AlB5N6 [P3m1] (under 2.5 GPa pressure) was studied in PET-OMat-S (machine-learned potential), where its isotropic average of the lattice thermal conductivity tensor at 300 K equals 193.8 W/(m·K), its lattice thermal conductivity perpendicular to the c axis at 300 K equals 247.6 W/(m·K), its κ_L along the c axis at 300 K equals 86.25 W/(m·K) and its Tr(κ_L)/3 at 300 K with zero isotopic mass variance equals 240.2 W/(m·K).